cleavage of the W–O bond by NH3 in water for the WO2(OH)-OWO2OH cluster model of WO3, with 3 extra explicit water molecules and 1 M etchant, route where the new group first attaches to the metal / ωB97M-V/C-PCM//B3LYP-D4 (remark: this method missed its lab check; includes the metal's uptake of water; the metal may hold too few waters; forms with a further bridge, which can be much lower, were left out) / Gibbs energy of the reactant complex relative to the separated reactants (25 °C) -53.1 kJ/mol / Gibbs energy of the first transition state relative to the separated reactants (W-N forms and H transfer, 25 °C) 14.5 kJ/mol / Gibbs energy of the intermediate relative to the separated reactants (with the bond whole and a new group other than water on the metal, 25 °C) -83.8 kJ/mol / Gibbs energy of the second transition state relative to the separated reactants (W-O breaks, 25 °C) -17.4 kJ/mol / Gibbs energy of the product complex relative to the separated reactants (25 °C) -54.6 kJ/mol
wet-etch reaction in which aqueous OH⁻ breaks the Si-Si bond of silicon modeled as a SiH2(SiH3)-SiH3 cluster, with 3 extra explicit water molecules and 1 M etchant, via an associative route / DLPNO-CCSD(T)/CBS//B3LYP-D4 plus ωB97M-V/SMD solvation (remark: this method missed its lab check) / Gibbs energy of the reactant complex relative to the separated reactants (25 °C) 34.3 kJ/mol / Gibbs energy of the first transition state relative to the separated reactants (Si-O forms, 25 °C) 54.3 kJ/mol / Gibbs energy of the first intermediate relative to the separated reactants (adduct, 25 °C) 42.4 kJ/mol / Gibbs energy of the second transition state relative to the separated reactants (Si-Si breaks, 25 °C) 60.1 kJ/mol / Gibbs energy of the second intermediate relative to the separated reactants (with the bond broken and a new group on the center, 25 °C) 43.3 kJ/mol / Gibbs energy of the product complex relative to the separated reactants (25 °C) -58.9 kJ/mol
cleavage of the Si–O bond by HF in water for the Si(OSiH3)2Cl-OSiH3 cluster model of SiO2, with 3 extra explicit water molecules and 1 M etchant, via an associative route / PBE0-D3(BJ)/SMD//B3LYP-D4 (remark: this method missed its lab check) / Gibbs energy of the reactant complex relative to the separated reactants (25 °C) 33.0 kJ/mol / Gibbs energy of the first transition state relative to the separated reactants (Si-F forms and 2 H transfers, 25 °C) 59.7 kJ/mol / Gibbs energy of the first intermediate relative to the separated reactants (adduct, 25 °C) 37.2 kJ/mol / Gibbs energy of the second transition state relative to the separated reactants (H transfer, 25 °C) 47.5 kJ/mol / Gibbs energy of the third transition state relative to the separated reactants (Si-O breaks, 25 °C) 58.6 kJ/mol / Gibbs energy of the product complex relative to the separated reactants (25 °C) 40.8 kJ/mol
Si(OSiH3)(OH)2–CH3 + HF2⁻(aq) (Si–C cleavage, low-k SiCOH cluster model), with 3 extra explicit water molecules and 1 M etchant, via an associative route / ωB97M-V/SMD//B3LYP-D4 (remark: this method missed its lab check) / Gibbs energy of the reactant complex relative to the separated reactants (25 °C) 13.9 kJ/mol / Gibbs energy of the first transition state relative to the separated reactants (Si-F forms and H transfer, 25 °C) 92.8 kJ/mol / Gibbs energy of the intermediate relative to the separated reactants (adduct, 25 °C) 46.2 kJ/mol / Gibbs energy of the second transition state relative to the separated reactants (Si-C breaks and H transfer, 25 °C) 153.7 kJ/mol / Gibbs energy of the product complex relative to the separated reactants (25 °C) -86.6 kJ/mol
wet-etch reaction in which aqueous OH⁻ breaks the Si-Si bond of silicon modeled as a SiH(SiH3)2-SiH3 cluster, with 3 extra explicit water molecules and 1 M etchant, via an associative route / DLPNO-CCSD(T)/CBS//B3LYP-D4 plus ωB97M-V/SMD solvation (remark: this method missed its lab check) / Gibbs energy of the reactant complex relative to the separated reactants (25 °C) 36.1 kJ/mol / Gibbs energy of the first transition state relative to the separated reactants (Si-O forms, 25 °C) 59.3 kJ/mol / Gibbs energy of the first intermediate relative to the separated reactants (adduct, 25 °C) 42.6 kJ/mol / Gibbs energy of the second transition state relative to the separated reactants (Si-Si breaks, 25 °C) 71.8 kJ/mol / Gibbs energy of the second intermediate relative to the separated reactants (with the bond broken and a new group on the center, 25 °C) 52.4 kJ/mol / Gibbs energy of the third transition state relative to the separated reactants (H transfer, 25 °C) 54.6 kJ/mol
the aqueous cleavage of the Si-N bond of Si(NHSiH3)2(OH)-NHSiH3 (a cluster model of silicon nitride) by H2SO4, 3 further explicit waters, etchant at 1 mol/L, its parts already together, associative path / PBE0-D3(BJ)/SMD//B3LYP-D4 (remark: this method missed its lab check) / Gibbs energy of the reactant complex relative to the separated reactants (25 °C) -2.5 kJ/mol / Gibbs energy of the first transition state relative to the separated reactants (Si-O forms, 25 °C) 25.1 kJ/mol / Gibbs energy of the first intermediate relative to the separated reactants (adduct, 25 °C) 9.6 kJ/mol / Gibbs energy of the second intermediate relative to the separated reactants (adduct, 25 °C) 9.1 kJ/mol / Gibbs energy of the second transition state relative to the separated reactants (H transfer, 25 °C) 8.2 kJ/mol / Gibbs energy of the third intermediate relative to the separated reactants (adduct, 25 °C) -9.2 kJ/mol
the aqueous oxidation of the Si-Ge bond of Si(GeH3)F2-GeH3 (a cluster model of SiGe) by H2O2, 3 further explicit waters, etchant at 1 mol/L, multistep oxidation / ωB97M-V/SMD//B3LYP-D4 (remark: this method missed its lab check) / Gibbs energy of the reactant complex relative to the separated reactants (25 °C) 27.5 kJ/mol / Gibbs energy of the first transition state relative to the separated reactants (Si-O forms and H transfer, 25 °C) 41.2 kJ/mol / Gibbs energy of the intermediate relative to the separated reactants (adduct, 25 °C) 37.9 kJ/mol / Gibbs energy of the second transition state relative to the separated reactants (Ge-O forms, Si-Ge breaks, O-O breaks and 2 H transfers, 25 °C) 76.2 kJ/mol / Gibbs energy of the product complex relative to the separated reactants (25 °C) -451.0 kJ/mol
aqueous cleavage of the Si-O bond of SiH(SiH3)2-OH (a cluster model of silicon) by HF with H3O⁺, explicit solvation by 3 extra waters, 1 molar etchant in preassociated form, associative channel / ωB97M-V/C-PCM//B3LYP-D4 (remark: this method missed its lab check) / Gibbs energy of the reactant complex relative to the separated reactants (25 °C) 32.8 kJ/mol / Gibbs energy of the first transition state relative to the separated reactants (Si-F forms and 3 H transfers, 25 °C) 46.2 kJ/mol / Gibbs energy of the intermediate relative to the separated reactants (adduct, 25 °C) 23.9 kJ/mol / Gibbs energy of the product complex relative to the separated reactants (25 °C) 2.3 kJ/mol
the aqueous cleavage of the Si-C bond of Si(OH)3-CH2SiH3 (a cluster model of SiC or SiCO) by H3PO4, 3 further explicit waters, etchant at 1 mol/L, dissociative path / PBE0-D3(BJ)/SMD//B3LYP-D4 (remark: this method missed its lab check) / Gibbs energy of the reactant complex relative to the separated reactants (25 °C) 17.5 kJ/mol / Gibbs energy of the first intermediate relative to the separated reactants (with the bond whole, 25 °C) 136.6 kJ/mol / Gibbs energy of the second intermediate relative to the separated reactants (with the bond broken and nothing in its place, 25 °C) 116.9 kJ/mol / Gibbs energy of the third intermediate relative to the separated reactants (with the bond broken and nothing in its place, 25 °C) 116.3 kJ/mol / Gibbs energy of the fourth transition state relative to the separated reactants (Si-O forms, 25 °C) 129.3 kJ/mol / Gibbs energy of the product complex relative to the separated reactants (25 °C) -59.8 kJ/mol
aqueous cleavage of the Si-Si bond of SiH2(OH)-SiH2PH2 (a cluster model of phosphorus-doped silicon) by water, in neat water with 3 additional explicit waters, direct route without adduct formation / LC-ωPBE-D3(BJ)/SMD//B3LYP-D4 (remark: this method missed its lab check) / Gibbs energy of the reactant complex relative to the separated reactants (25 °C) 15.9 kJ/mol / Gibbs energy of the first transition state relative to the separated reactants (Si-O forms, Si-Si breaks and H transfer, 25 °C) 118.5 kJ/mol / Gibbs energy of the intermediate relative to the separated reactants (with the bond broken and a new group on the center, 25 °C) 92.5 kJ/mol / Gibbs energy of the second transition state relative to the separated reactants (H transfer, 25 °C) 92.6 kJ/mol / Gibbs energy of the product complex relative to the separated reactants (25 °C) -78.1 kJ/mol
the aqueous cleavage of the Ge-O bond of Ge(OH)2F-OGe(OH)3 (a cluster model of GeO2) by H2O2 (keeping its O-O bond), 3 further explicit waters, etchant at 1 mol/L, associative path / ωB97M-V/C-PCM//B3LYP-D4 (remark: this method missed its lab check) / Gibbs energy of the reactant complex relative to the separated reactants (25 °C) 21.7 kJ/mol / Gibbs energy of the first transition state relative to the separated reactants (Ge-O forms and H transfer, 25 °C) 24.2 kJ/mol / Gibbs energy of the first intermediate relative to the separated reactants (adduct, 25 °C) 30.4 kJ/mol / Gibbs energy of the second transition state relative to the separated reactants (H transfer, 25 °C) 31.8 kJ/mol / Gibbs energy of the second intermediate relative to the separated reactants (adduct, 25 °C) 27.4 kJ/mol / Gibbs energy of the third transition state relative to the separated reactants (Ge-O breaks, 25 °C) 34.3 kJ/mol
aqueous oxidation of the Si-H bond of Si(OSiH3)3-H (a cluster model of silicon's native oxide) by peracetic acid with HF, 3 more explicit waters, c(etchant) = 1 mol/L, etchant preassembled, oxidation in multiple steps / LC-ωPBE-D3(BJ)/SMD//B3LYP-D4 (remark: this method missed its lab check) / Gibbs energy of the reactant complex relative to the separated reactants (25 °C) 29.8 kJ/mol / Gibbs energy of the intermediate relative to the separated reactants (adduct, 25 °C) 73.8 kJ/mol / Gibbs energy of the second transition state relative to the separated reactants (H-O forms, Si-H breaks, O-O breaks and 2 H transfers, 25 °C) 127.1 kJ/mol / Gibbs energy of the product complex relative to the separated reactants (25 °C) -434.0 kJ/mol
Si–N bond-breaking reaction of Si(OH)3-NHSiH3 (a cluster representing silicon nitride) with HF and HCl in water, explicit solvation by 3 extra waters, 1 molar etchant in preassociated form, associative channel / LC-ωPBE-D3(BJ)/SMD//B3LYP-D4 (remark: this method missed its lab check) / Gibbs energy of the reactant complex relative to the separated reactants (25 °C) 4.1 kJ/mol / Gibbs energy of the first transition state relative to the separated reactants (Si-F forms and H transfer, 25 °C) 26.5 kJ/mol / Gibbs energy of the intermediate relative to the separated reactants (adduct, 25 °C) -20.7 kJ/mol / Gibbs energy of the second transition state relative to the separated reactants (Si-N breaks, 25 °C) -1.7 kJ/mol / Gibbs energy of the product complex relative to the separated reactants (25 °C) -72.0 kJ/mol
rupture of the Si–O bond of SiH2(SiH3)-OH, a molecular model of silicon, by HF in aqueous medium, with 3 extra explicit water molecules and 1 M etchant, via an associative route / ωB97M-V/SMD//B3LYP-D4 (remark: this method missed its lab check) / Gibbs energy of the reactant complex relative to the separated reactants (25 °C) 21.6 kJ/mol / Gibbs energy of the first intermediate relative to the separated reactants (adduct, 25 °C) 57.4 kJ/mol / Gibbs energy of the second intermediate relative to the separated reactants (adduct, 25 °C) 7.0 kJ/mol / Gibbs energy of the product complex relative to the separated reactants (25 °C) 7.9 kJ/mol
the aqueous oxidation of the Si-Si bond of SiH(SiH3)F-SiH3 (a cluster model of silicon) by HO2⁻, 3 further explicit waters, etchant at 1 mol/L, multistep oxidation / DLPNO-CCSD(T)/CBS//B3LYP-D4 plus ωB97M-V/SMD solvation (remark: this method missed its lab check) / Gibbs energy of the reactant complex relative to the separated reactants (25 °C) 16.8 kJ/mol / Gibbs energy of the first intermediate relative to the separated reactants (adduct, 25 °C) 19.8 kJ/mol / Gibbs energy of the second transition state relative to the separated reactants (Si-O forms and Si-O breaks, 25 °C) 26.3 kJ/mol / Gibbs energy of the second intermediate relative to the separated reactants (with the bond whole, 25 °C) 9.8 kJ/mol / Gibbs energy of the third transition state relative to the separated reactants (Si-O forms and Si-O breaks, 25 °C) 24.3 kJ/mol / Gibbs energy of the third intermediate relative to the separated reactants (adduct, 25 °C) -29.1 kJ/mol
aqueous cleavage of the Zn-O bond of Zn(OH)(H2O)2-OZn(OH)(H2O)2 (a cluster model of an oxide of In, Ga, Zn or Sn, such as IGZO or ITO) by HO2⁻ (keeping its O-O bond), with 3 extra explicit water molecules and 1 M etchant, route where the new group first attaches to the metal / LC-ωPBE-D3(BJ)/SMD//B3LYP-D4 (remark: this method missed its lab check; includes the metal's uptake of water; the metal may hold too few waters; forms with a further bridge, which can be much lower, were left out) / Gibbs energy of the reactant complex relative to the separated reactants (25 °C) -24.1 kJ/mol / Gibbs energy of the first transition state relative to the separated reactants (Zn-O forms and H transfer, 25 °C) -15.9 kJ/mol / Gibbs energy of the intermediate relative to the separated reactants (with the bond whole and a new group other than water on the metal, 25 °C) -24.9 kJ/mol / Gibbs energy of the second transition state relative to the separated reactants (Zn-O breaks, 25 °C) -0.6 kJ/mol / Gibbs energy of the product complex relative to the separated reactants (25 °C) -12.2 kJ/mol